{"compound": "AlZn2Y4Cd", "space_group": "R-3m", "method": "DFT-PBEsol", "compression modulus [GPa]": 66}